Calculated properties

1. regular Si-N bond at the nitrogen-treated SiO2/4H-SiC interface, polar faces, 0.3 Å into the amorphous SiO2 from interface 1, the Si face, (0001), of 4H-SiC against nitrided SiO2, total charge 0, reaction: among the atoms of Si-N + HCl, a step that breaks Si-C and Cl-H and forms Si-Cl, Si-C and N-H: r2SCAN + transition-state theory with a kT/h prefactor (remark: one path at one site in one model; a more direct path may be much lower; more than one step, with one saddle converged; the reactants have a lower arrangement; not checked against measurements) log10 of the forward rate constant (s⁻¹) from the ZPE-corrected barrier at 125 °C 9.1, log10 of the forward rate constant (s⁻¹) from the ZPE-corrected barrier at 400 °C 10.9
2. an O vacancy near the interface of amorphous HfO2 on monolayer WSe2, 1.5 Å into the amorphous HfO2 from interface 2, total charge +1, reaction: H in the O vacancy → the vacancy + H on a nearby anion: HSE06+D3(BJ) + transition-state theory with a kT/h prefactor (remark: one path at one site in one model; may include a change elsewhere in the stack; not checked against measurements) log10 of the forward rate constant (s⁻¹) from the ZPE-corrected barrier at 125 °C -15.1, log10 of the forward rate constant (s⁻¹) from the ZPE-corrected barrier at 400 °C -3.4, base-10 logarithm of the reverse rate constant (s⁻¹) including zero-point energy at 125 °C 7.3, base-10 logarithm of the reverse rate constant (s⁻¹) including zero-point energy at 400 °C 9.8
3. near-interface V_O, monoclinic ZrO2(001) on amorphous SiO2, 0.2 Å into the monoclinic ZrO2 from interface 1, total charge 0, reaction: the O vacancy + H2 → 2 H on its cations: HISS + transition-state theory with a kT/h prefactor (remark: one path at one site in one model; not checked against measurements) log10 of the forward rate constant (s⁻¹) from the ZPE-corrected barrier at 125 °C 3.1, log10 of the forward rate constant (s⁻¹) from the ZPE-corrected barrier at 400 °C 7.3, base-10 logarithm of the reverse rate constant (s⁻¹) including zero-point energy at 125 °C -10.4, base-10 logarithm of the reverse rate constant (s⁻¹) including zero-point energy at 400 °C -0.7
4. O vacancy close to the Si(110)/SiO2 interface, 0.1 Å into the Si from interface 1, total charge 0, reaction: Si-Si + H2 → Si-H + H-Si: HSE06 + transition-state theory with a kT/h prefactor (remark: one path at one site in one model; not checked against measurements) log10 of the forward rate constant (s⁻¹) from the ZPE-corrected barrier at 125 °C -15.5, log10 of the forward rate constant (s⁻¹) from the ZPE-corrected barrier at 400 °C -3.6, base-10 logarithm of the reverse rate constant (s⁻¹) including zero-point energy at 125 °C -17.6, base-10 logarithm of the reverse rate constant (s⁻¹) including zero-point energy at 400 °C -4.9
5. an O dangling bond (backed by two Hf) near the interface of amorphous HfO2 on monolayer MoS2, 1.2 Å into the amorphous HfO2 from interface 1, total charge 0, reaction: O-H → bare O + H on a nearby anion: RPBE + transition-state theory with a kT/h prefactor (remark: one path at one site in one model; not checked against measurements) log10 of the forward rate constant (s⁻¹) from the ZPE-corrected barrier at 125 °C 5.2, log10 of the forward rate constant (s⁻¹) from the ZPE-corrected barrier at 400 °C 8.6
6. a Ga dangling bond (backed by three N) near the interface of SiO2 on the polar faces of Al0.25Ga0.75N, 0.6 Å into the Al0.25Ga0.75N from interface 1, the metal face, (0001), of Al0.25Ga0.75N against SiO2, total charge 0, reaction: among the atoms of Ga-H + NH3, a step that breaks Ga-H, Ga-O and N-H and forms Al-N, Al-H, Ga-O and H-H: RPBE + transition-state theory with a kT/h prefactor (remark: one path at one site in one model; a more direct path may be much lower; the H2 is bound to the site; not checked against measurements) log10 of the forward rate constant (s⁻¹) from the ZPE-corrected barrier at 125 °C -8.5, log10 of the forward rate constant (s⁻¹) from the ZPE-corrected barrier at 400 °C 0.5, base-10 logarithm of the reverse rate constant (s⁻¹) including zero-point energy at 125 °C 1.5, base-10 logarithm of the reverse rate constant (s⁻¹) including zero-point energy at 400 °C 6.4
7. a Ga dangling bond (backed by two As and one O) near the interface of Al2O3 on cation-terminated In0.5Ga0.5As(001), 0.5 Å into the In0.5Ga0.5As from interface 1, the upper cation-terminated (001) face of In0.5Ga0.5As against Al2O3, total charge 0, reaction: Ga-H + HF → Ga-F + H2: RPBE + transition-state theory with a kT/h prefactor (remark: one path at one site in one model; not checked against measurements) log10 of the forward rate constant (s⁻¹) from the ZPE-corrected barrier at 125 °C 7.7, log10 of the forward rate constant (s⁻¹) from the ZPE-corrected barrier at 400 °C 10.0, base-10 logarithm of the reverse rate constant (s⁻¹) including zero-point energy at 125 °C -0.3, base-10 logarithm of the reverse rate constant (s⁻¹) including zero-point energy at 400 °C 5.3
8. SiO2 on strained Si0.75Ge0.25(110), lattice-matched in-plane to Si, Si dangling bond (backed by three Si, a centre of the Pb family) near the interface, 0.9 Å into the Si0.75Ge0.25 from interface 1, total charge -1, reaction: Si-H + H in a bond of the channel → bare Si + H2: HISS + transition-state theory with a kT/h prefactor (remark: one path at one site in one model; the bonds that change differ from those named; the same calculation in HSE06 missed its lab check) log10 of the forward rate constant (s⁻¹) from the ZPE-corrected barrier at 125 °C 2.9, log10 of the forward rate constant (s⁻¹) from the ZPE-corrected barrier at 400 °C 7.2, base-10 logarithm of the reverse rate constant (s⁻¹) including zero-point energy at 125 °C 0.6, base-10 logarithm of the reverse rate constant (s⁻¹) including zero-point energy at 400 °C 5.9
9. near-interface Ga-O bond in amorphous SiO2/β-Ga2O3(-201), 0.0 Å into the β-Ga2O3 from interface 1, total charge 0, reaction: Ga-O + H2O → Ga-OH + H-O: HISS + transition-state theory with a kT/h prefactor (remark: one path at one site in one model; the bonds that change differ from those named; not checked against measurements) log10 of the forward rate constant (s⁻¹) from the ZPE-corrected barrier at 125 °C 10.5, log10 of the forward rate constant (s⁻¹) from the ZPE-corrected barrier at 400 °C 11.7, base-10 logarithm of the reverse rate constant (s⁻¹) including zero-point energy at 125 °C 2.6, base-10 logarithm of the reverse rate constant (s⁻¹) including zero-point energy at 400 °C 7.0